Computed values

crystal & symmetry & system & method & remark & average outward movement of the atoms coordinating the defect site [Å] & max. displacement of host atoms [Å] \\
\hline
cubic SrCa3Pb12 & Im-3m & neutral point defect Va_Pb, 32-site supercell & PBE & - & -0.038 & 0.083 \\
coesite (SiO2) & - & neutral point defect Va_O (site 3 of 5), 24-site supercell & PBE & - & -0.186 & 0.190 \\
monoclinic Sn2GeSi3N8 & Pm & neutral point defect Va_N (site 1 of 8), 28-site supercell & PBEsol & - & -0.106 & 0.479 \\
delafossite CuInO2 & R-3m & neutral point defect In_Cu, 28-site supercell & r2SCAN & - & 0.123 & 0.216 \\
B2 ScRh & Pm-3m & neutral point defect Rh_Sc, 32-site supercell & r2SCAN & - & 0.048 & 0.136 \\
cubic VZr & Pm-3m & neutral point defect Zr_V, 32-site supercell & PBEsol & - & 0.080 & 0.080 \\
paraelectric SbSI & Pnma & neutral Sb vacancy, 24-atom cell & r²SCAN+D3(BJ) & - & 0.118 & 2.170 \\
hexagonal TaMoS2Te2 & P-6m2 & neutral point defect Va_Te, 24-site supercell & rev-vdW-DF2 & - & -0.203 & 0.263 \\
body-centered cubic Rb & - & neutral point defect Va_Rb, 32-site supercell & PBEsol & - & -0.158 & 0.158 \\
In2PAs & P-4m2 & neutral As vacancy, 32-atom cell & PBE & - & -0.309 & 0.426 \\
BaHfS3 & Pm-3m & neutral Hf-on-Ba antisite, 40-atom cell & PBE & - & -0.223 & 0.223 \\
tetragonal BiYO2Te & I4mm & neutral point defect Va_Bi, 25-site supercell & LDA & - & 0.206 & 0.207 \\
AuNiO2 & P63/mmc & neutral O vacancy, 32-atom cell & PBEsol & doubtful & -0.143 & 0.418 \\
rock-salt HfC & - & neutral point defect Va_C, 32-site supercell & PBEsol & - & 0.075 & 0.075 \\
monoclinic In2Ga2As3Sb & Pm & neutral point defect Ga_As (site 3 of 3), 32-site supercell & r2SCAN & - & -0.058 & 0.075 \\
tetragonal Cu2ZnSnS4 & I-42m & neutral point defect Va_Cu, 32-site supercell & r2SCAN & - & -0.043 & 0.061 \\